DFT results

At the DFT (PBEsol) level, η-N3Ta2 (space group Pnma, orthorhombic) shows a ΔH_f of -1.25 eV per atom.
At the DFT (PBEsol) level, a neutral vacancy on the Si sublattice (site 1 of 2) in NiPdSi2 (space group Pmn2_1, orthorhombic) (supercell size: 32 atoms, reference: pure elements) shows a defect formation energy of 1.57 eV.
According to DFT (PBEsol), the (001) facet of B20 AlPt (space group P2_13, cubic) (7.3 Å thick film) has an average nearest-neighbour interatomic distance of 2.523 Å, an extent of the slab's atomic coordinates along the surface normal of 5.565 Å and a minimum nearest-neighbour distance of 2.487 Å.
At the MACE-MPA-0 (machine-learned potential) level, Hf5ZrN6 (space group C2/m) shows a K_0 of 276 GPa.
According to WC, a (110) film of Nb (about 9 Å thick) has a vacuum work function of 4.74 eV.
At the DFT (PBE) level, the (010) facet of As4Na4SbV (space group I222, orthorhombic) (7.0 Å thick film) shows a computed band-gap energy of 0.29 eV.
According to r2SCAN meta-GGA, the (0001) facet of Mn3Sn (space group P6_3/mmc, hexagonal) (6.4 Å thick film) has a density of states within about 0.2 eV of the Fermi energy of 0.908 states/eV per atom, a DOS spin polarization near E_F of -44.37 % and a largest on-site spin moment of 3.509 μB.
At the DFT-LDA level, BiFeO6SbSc (space group R3, rhombohedral) shows a ΔH_f of -1.96 eV per atom.